| formula | space group | system | theory | result |
|---|---|---|---|---|
| Sn₃SiO₈ | Pmmm, No. 47 | (010) plane strained biaxially by +2%, remaining dimensions unchanged | PET-OMat-S (machine-learned potential) | energy relative to the unstrained cell 13.49 meV/atom; mean in-plane stress, positive in tension 8.910 GPa |
| IrRu | P-6m2, No. 187 | (0001) in-plane biaxial strain of -2% | PET-OMat-S (machine-learned potential) | energy relative to the unstrained cell 22.99 meV/atom; mean in-plane stress, positive in tension -13.79 GPa |
| AlInO₃ | P6₃/mmc, No. 194 | - | DFT (PBE) | calculated smallest direct gap 2.696 eV |
| Mg₂SSe | R-3m, No. 166 | - | GW (G0W0@PBE) | calculated band gap 3.27 eV |